Calculated properties

With rev-vdW-DF2, we obtain for the band of the bend of OH bonded to Si (mixed with the Si-O stretch of OH bonded to Si; motion of the slab's own bonds; the lower in wavenumber of 2 such; one mode per cell) at the reacting site before the step In-O-H* + HfCl4 → In-O-HfCl3* + HCl (earlier: InMe3 binds at O-H and loses Me as CH4, then H2O replaces the grafted group's Me with OH, releasing CH4 (twice)) on OH-terminated α-cristobalite SiO$_{2}$(101) with 4.9 single Si-OH groups per nm² (computational cell 1.6 nm² in area) (remark: such values missed their lab check in r2SCAN+rVV10) a harmonic wavenumber of 854 cm^-1.